Computed values

Q: What does r2SCAN meta-GGA give for Gd3S2F4 [I4/mmm, tetragonal] (-1.5% axial strain in the [001] direction) (remark: doubtful: the average over energy may be far from the value at the Fermi level itself, and can even change the other way)?
A: The N(E) within ~0.2 eV of EF is 1.217 states/eV per atom.

Task: estimate the HSE06 hybrid DFT result for PdAuIn [I4mm, tetragonal].
Answer: N(E) within ~0.2 eV of EF 0.270 states/eV per atom and average vF 13.56 10⁵ m/s

Q: What does r2SCAN meta-GGA give for Co4PtRh3 [R3m, rhombohedral] (at the lattice parameters of Co4PtMn3)?
A: The N(E) within ~0.2 eV of EF is 1.085 states/eV per atom, the spin polarisation near the Fermi level is -47.13 % and the maximum local spin moment is 2.149 Bohr magnetons.

Task: estimate the LAK result for hcp aluminum [P63/mmc, hexagonal] (under +1.8% shear between [0001] and [11-20]).
Answer: N(E) within ~0.2 eV of EF 0.379 states/eV per atom and average vF 15.09 10⁵ m/s

Task: estimate the r²SCAN+D3(BJ)-ATM result for CdZr3Se [Cmcm, orthorhombic].
Answer: N(E) within ~0.2 eV of EF 0.768 states/eV per atom

Task: estimate the SOGGA result for MoPt5Cu4 [P4/mmm, tetragonal] (biaxially strained by +2% in the (001) plane, cell otherwise fixed).
Answer: N(E) within ~0.2 eV of EF 0.856 states/eV per atom

Q: What does DFT-LDA give for Sc3Co2Ag3 [P-62m, hexagonal]?
A: The N(E) within ~0.2 eV of EF is 0.613 states/eV per atom.

Q: What does revTPSS give for Hf3ZrC2 [Pm] (+2% uniaxial strain along [010])?
A: The N(E) within ~0.2 eV of EF is 0.555 states/eV per atom.

Task: estimate the DFT-LDA result for ThBi [R-3m].
Answer: N(E) within ~0.2 eV of EF 1.068 states/eV per atom and average vF 5.411 10⁵ m/s

Task: estimate the DFT (PBEsol) result for AuAg8 [I4/mmm] (+1.5% biaxial strain in the (001) plane, other dimensions held).
Answer: N(E) within ~0.2 eV of EF 0.268 states/eV per atom, strain energy per atom 5.687 meV per atom and ⟨σ∥⟩ (tension positive) 3.524 GPa

Task: estimate the DFT (PBEsol) result for CoNiSi2 [Pmc21] (+1% biaxial strain in the (001) plane, other dimensions held).
Answer: N(E) within ~0.2 eV of EF 0.343 states/eV per atom, strain energy per atom 2.949 meV per atom and ⟨σ∥⟩ (tension positive) 4.035 GPa

Q: What does DFT (PBEsol) give for NiPtSe2 [Pnnm]?
A: The N(E) within ~0.2 eV of EF is 0.605 states/eV per atom.

Task: estimate the AM05 result for V2MoCrN4 [P-6m2, hexagonal] (at the lattice parameters of Ta2MoCrN4).
Answer: N(E) within ~0.2 eV of EF 0.592 states/eV per atom

Q: What does r2SCAN meta-GGA give for Lu5IrIn4 [P4/mmm] (on the lattice of Sc5IrIn4)?
A: The N(E) within ~0.2 eV of EF is 0.645 states/eV per atom.

Q: What does vdW-DF give for La4Se3 [R-3m, rhombohedral]?
A: The N(E) within ~0.2 eV of EF is 1.186 states/eV per atom.

Task: estimate the r²SCAN+SOC result for Hf7Mo [P4/mmm, tetragonal].
Answer: N(E) within ~0.2 eV of EF 1.403 states/eV per atom

Q: What does TM give for Hf6SnBi2 [P-62m, hexagonal] (+3% axial strain in the [0001] direction)?
A: The N(E) within ~0.2 eV of EF is 0.376 states/eV per atom.

Q: What does HSEsol give for ordered InP0.5Sb0.5 [P-4m2, tetragonal] (P = 6 GPa)?
A: The N(E) within ~0.2 eV of EF is 0.324 states/eV per atom and the average vF is 11.63 10⁵ m/s.

Task: estimate the WC result for zinc silicon arsenide [I-42d, tetragonal] (at the lattice parameters of SnSiAs2).
Answer: N(E) within ~0.2 eV of EF 0.245 states/eV per atom

Task: estimate the AM05 result for Ta3NbW2Ag2 [Pmm2].
Answer: N(E) within ~0.2 eV of EF 0.840 states/eV per atom

Task: estimate the r²SCAN+D3(BJ) result for HfSnSe2Te2 [Cm, monoclinic] (at the lattice parameters of HfTiSe2Te2).
Answer: N(E) within ~0.2 eV of EF 0.208 states/eV per atom, Voigt–Reuss–Hill shear modulus 21.38 GPa, isotropic Young's modulus in the Voigt–Reuss–Hill (VRH) scheme 55.60 GPa and Poisson's ratio from the Hill-averaged bulk and shear moduli 0.300

Task: estimate the r2SCAN meta-GGA result for PtCoGeSi [P4mm, tetragonal].
Answer: N(E) within ~0.2 eV of EF 0.593 states/eV per atom, average vF 3.241 10⁵ m/s, Voigt–Reuss–Hill shear modulus 53.33 GPa, isotropic Young's modulus in the Voigt–Reuss–Hill (VRH) scheme 145.5 GPa, elastic constant C11 187.9 GPa and elastic constant C12 167.3 GPa

Q: What does WC give for tetragonal dichromium boride (+2% (001) biaxial strain)?
A: The N(E) within ~0.2 eV of EF is 0.955 states/eV per atom.

Task: estimate the DFT (PBEsol) result for SmScSi [I4/mmm, tetragonal] (at the lattice parameters of LuScSi).
Answer: N(E) within ~0.2 eV of EF 3.798 states/eV per atom, spin polarisation near the Fermi level 89.51 % and maximum local spin moment 5.454 Bohr magnetons